| crystal | space group | case | theory | remark | result |
|---|---|---|---|---|---|
| Pt(111) under 3% of biaxial compression | - | - | PBEsol | - | work function 5.83 eV |
| Al(acac) adsorbed on Ru(10-11) | - | acac: acetylacetonate | RPBE//rev-vdW-DF2 | the same calculation in rev-vdW-DF2 missed its lab check | formation energy (against Al(s), CH4(g), H2O(g) and H2(g)) 4.26 eV |
| cubic AlRu | Pm-3m, cubic | Ru self-interstitial (Ru_i), ruthenium split-interstitial pair centered on an ruthenium lattice site, approx. ⟨010⟩-oriented | r2SCAN + dilute-defect thermodynamics with r2SCAN vibrations | not checked against measurements; uses lower magnetic states in which it wasn't relaxed | log10 of the equilibrium concentration per lattice site at 400 °C (stoichiometric crystal) -36.8; log10 of the equilibrium concentration per lattice site at 400 °C (0.2 at.% excess Al) -38.8; log10 of the equilibrium concentration per lattice site at 400 °C (0.2 at.% excess Ru) -34.8 |
| bare a-InGaZnO4 | - | C atom (bonded to O and Mo; one of 6 alike) of intact adsorbed Mo(CO)6, adsorbate coverage of 0.86 per nm² | r2SCAN ΔSCF on r2SCAN+rVV10 geometries | its lab check passed, but had no case like this; one small patch, and a learned potential made the glass | core-level C 1s binding energy (from the vacuum level of the adsorbate-free surface, calibrated to one measured line) 293.22 eV |
| Zn-doped, O-deficient tetragonal ZrO2 (P42/nmc) with Zn on 3.12% of cation sites and compensating vacancies on 1.56% of O sites | - | epitaxially strained to the (111) plane of the polar phase at -2% biaxial strain, in its own lowest-energy orientation, single Zr31ZnO63 SQS | r2SCAN | the same calculation in r2SCAN+rVV10 missed its lab check | mean static permittivity (at fixed strain) 45.7; static permittivity normal to the film (at fixed strain, with its fourfold axis at about 55° to the film's normal) 59.1; lowest principal static permittivity (at fixed strain) 18.8; middle principal static permittivity (at fixed strain) 42.6; highest principal static permittivity (at fixed strain) 75.8 |
| Mg-doped, O-deficient tetragonal ZrO2 (P42/nmc) with Mg on 3.12% of cation sites and compensating vacancies on 1.56% of O sites | - | epitaxially strained to the (001) plane of the polar phase at 0% biaxial strain, in its own lowest-energy orientation, single Zr31MgO63 SQS | HSE06 on r2SCAN+rVV10 geometries | not checked against measurements | theoretical band gap (counting any defect levels) 5.60 eV |
| antiparallel bilayer of PtSe2 on GaSe midway between AbbA BaC and AbbA CbA stacking | - | site order bottom to top, uppercase = anion, coherently strained layers | HSE06-D3(BJ) on r2SCAN+rVV10 geometries | not checked against measurements; sensitive to the layer spacing, which this method didn't relax | energy relative to AbbA BaC stacking 20.36 meV per unit cell |
| second transition state in the aqueous cleavage of the Si-Br bond of Si(SiH3)3-Br (a cluster model of silicon after a halogen's etch) by water (helped by F⁻) | - | 3 further explicit waters, etchant at 1 mol/L, associative path; at this point: Si-Br breaks and 2 H transfers | ωB97M-V/SMD//B3LYP-D4 | - | Si-Br Wiberg bond order (bond to the leaving group) 0.19; intrinsic atomic orbital charge on the central Si 0.38 e; intrinsic atomic orbital charge on the leaving Br -0.73 e |
| gas-phase dissociative ionization e⁻ + AlMe2(OH2) → AlMe(OH2) + CH3⁺ + 2 e⁻ | - | - | CCSD(T)//ωB97X-D3(BJ) | not checked against measurements | thermochemical threshold energy at 0 K 11.88 eV |
| gas-phase dissociative electron attachment e⁻ + Ir(MeCp)(C2H4) → Ir(C2H4)⁻ + MeCp | - | - | r2SCAN-D4//ωB97X-D3(BJ) | not checked against measurements; a ground state's spin is unsure | thermochemical threshold energy at 0 K 3.09 eV |
| otherwise clean Si(001)-(2×1) surface | - | reaction H* + H* → H2(g) (recombinative desorption) at facing atoms of two dimer rows (Si-H and Si-H), 2.36 nm² simulation cell | RPBE//r2SCAN+rVV10 | not checked against measurements; a bare dimer is flat rather than buckled in some state; a state with two lone dangling bonds may have a lower, spin-polarized form; includes a rearrangement after desorption; its electronic state is in doubt | desorption energy of the gaseous product -0.63 eV |
| gas-phase reaction Cd(NEt2)2 → Cd(NEt2) + NEt2 | - | - | a collision-limit estimate on PBE0-D3(BJ) | not checked against measurements | log10 of an upper bound on the high-pressure rate constant in s⁻¹ (200 °C) -3.7; log10 of an upper bound on the high-pressure rate constant in s⁻¹ (300 °C) 0.4; log10 of an upper bound on the high-pressure rate constant in s⁻¹ (400 °C) 3.4 |